crystal & symmetry & case & functional & remark & result \\
\hline
Pd₃Be & Cmcm, orthorhombic & axes a < c < b & DFT-r2SCAN & - & cell parameter a 2.874 Å; unit-cell edge length b 9.542 Å; lattice parameter c 7.628 Å \\
bare (1̄11) surface of the monoclinic polymorph of HfO₂ & - & ordered monolayer of the thiol C10H5F17S (R-SH → RS* + H*, R = 1H,1H,2H,2H-perfluorodecyl, H* on a surface anion), surface density 2.29 molecules per nm², 1 in each cell & optB88-vdW on rev-vdW-DF2 geometries & not checked against measurements & energy change per molecule on reaction of the gas with the uncoated surface (negative if energy is released) -2.62 eV \\
magnesium aluminate spinel & - & nitrogen replacing oxygen & DD-RSH-CAM & - & nearest-neighbour N–O distance, charge state +2 1.41 Å; off-center distance of the N dopant, charge state +2 0.94 Å; nearest-neighbour N–Mg distance, charge state +1 2.00 Å; off-center distance of the N dopant, charge state +1 0.31 Å; nearest-neighbour N–Al distance, charge state 0 1.94 Å; off-center distance of the N dopant, charge state 0 0.02 Å \\
α-cristobalite SiO2(101) with 4.9 single silanols per nm² & - & Hf atom (in C8H21HfN2; bonded to H and 2 N, and to 2 O of the surface) of the adsorbed product of the step O-Hf(NEt2)3* → O-HfH(NEt2)2* + EtN=CHMe (earlier: Hf(NEt2)4 binds at O-H and loses NEt2 as HNEt2), coverage 0.61 per nm² & r2SCAN on r2SCAN+rVV10 geometries & the product may have lower forms & ground-state Bader charge of Hf 2.35 e; final-state partial charge on Hf from Bader analysis, including the charge of the core hole 2.34 e; extra electrons in the adsorbate's Bader volumes with the core hole relative to the ground state (overestimate of charge transfer) 0.23 \\
Ru(CH₃)Cl(CO)₃* → RuCl(CO)₃* + CH₃* on Al-terminated RuAl(100) & - & - & harmonic transition-state theory on RPBE//rev-vdW-DF2 & no saddle, as the path falls straight to the products & log10(kf/s⁻¹) at 200 °C 10.0; log10(kf/s⁻¹) at 300 °C 10.6; log10(kf/s⁻¹) at 400 °C 10.9; 300 °C reverse rate constant per site at unit coverages, log10(k/s⁻¹) 2.9 \\
IGZO & P2/m, monoclinic & iron replacing gallium, Ga and Zn ordered in rows, charge +1, spin 2, about Cs symmetry, nucleus: Ga with 5 O at 1.87 to 2.15 Å, 3.32 Å from the atom with the most spin, mean of 2 alike & DFT-HSE06 & the isotropic part lacks core polarization & smallest-magnitude principal value of the ⁶⁹Ga hyperfine tensor 6.42 MHz; gallium-69 hyperfine parameter along the principal axis of second-strongest coupling 7.07 MHz; ⁶⁹Ga A-tensor eigenvalue of largest magnitude 9.39 MHz \\
gas-phase reaction Ti(OMe)4 + NH3 → Ti(NH2)(OMe)3 + MeOH & - & - & PBE0-D3(BJ) & not checked against measurements; the saddle lies below the separated products; the barrier from the reactants' complex may be much higher & one-step enthalpic barrier at 298 K, measured from the isolated reactants 45.8 kJ/mol; ΔS^‡ of the elementary step at 298 K and 1 bar, vs. separated reactants -167 J/(mol K) \\
removal of CO from gaseous CoCl(CO)₃ to leave CoCl(CO)₂ & - & - & PBE0-D3(BJ)//ωB97X-D3(BJ) & not checked against measurements; a ground state's spin is unsure & bond dissociation energy D_0 0.98 eV \\
gas-phase dissociation AcOMe⁻ (in loosely held pieces) → CH3CO + OCH3⁻ & - & parent molecule: methyl acetate & ωB97M-V//ωB97X-D3(BJ) & not checked against measurements; the ion is at best metastable & ΔE_diss(0 K) 2.38 eV \\
fragmentation of gaseous ZrCl(NH₂) into ZrCl and NH₂⁻ upon electron capture & - & - & PBE0-D3(BJ)//ωB97X-D3(BJ) & not checked against measurements; a ground state's spin is unsure & 0 K thermochemical threshold energy 3.80 eV \\
monoclinic (P21/c) HfO₂ with Al on 12.5% and Ge on 6.25% of cation sites and compensating vacancies on 3.12% of O sites & - & cell and ions relaxed to zero stress, single Hf₂₆Al₄Ge₂O₆₂ SQS cell & DFT-PBEsol & not checked against measurements & one third of the trace of the optical dielectric tensor 4.70 \\
gas-phase reaction InMe2(OiPr) + HF → InMe2F + iPrOH & - & - & PBE0-D3(BJ) & not checked against measurements & reaction enthalpy change, ΔH_rxn (298 K) -43.9 kJ/mol; ΔrS(298 K, 1 bar) 32 J/(mol K) \\
adsorbed Si atom on Si/Zr-terminated Zr₂Si(101) (CuAl₂ structure) & - & unreconstructed surface, lowest-energy termination & DFT-PBEsol & the same calculation in r2SCAN missed its lab check on pure metals' adatoms; this ideal face wouldn't be stable in equilibrium; the path runs obliquely to this direction & Em∥, migration barrier in the [1̄1̄1] direction 2.54 eV; hopping barrier across [1̄1̄1] 2.54 eV \\
amorphous Ta₂O₅ with 4.7 OH per 100 Å² of surface & - & reaction Ru(C6H6)(chd) → Ru(C6H6)* + chd (Ru(C6H6)(chd) = (benzene)(1,3-cyclohexadiene)ruthenium), lateral cell area 1.27 nm², under 10 Pa of gas & transition-state theory on r2SCAN+rVV10 & this method missed its lab check on sticking probabilities; a lower path may exist; one patch of a glass that a learned potential made; the saddle may be that of another motion; the slab has a lower form; with estimated vibrations & log10(A / s⁻¹) for the reaction from the adsorbed state at 250 °C 12.5; log10 k_fwd (k_fwd in s⁻¹, adsorbed reactant) at 250 °C -10.5 \\
W/TiN/W via interface, bcc W(110) on both sides, with 3 atomic planes of N-terminated rock-salt TiN(111) & - & lowest layer listed first, matched at 10:9:10 surface cells, strain within 1.3%, close-packed rows parallel & DFT-r2SCAN & an idealized interface & lower W/TiN interfacial interlayer spacing 1.26 Å; shortest W-N distance across the bottom TiN/W interface 2.06 Å; shortest W-Ti distance across the bottom TiN/W interface 2.79 Å \\
N in place of one Ir atom 0.3 Å below the Al/Ir-terminated IrAl(110) surface & - & N relaxes off the site & rev-vdW-DF2 & - & signed vertical distance of N above the clean slab's top atoms 0.01 Å; off-centre displacement of the nitrogen atom 1.32 Å; N–Al nearest-neighbour distance 1.98 Å; N–Ir nearest-neighbour distance 2.08 Å; Bader charge on N -1.82 e; largest atomic displacement in the host lattice 0.35 Å \\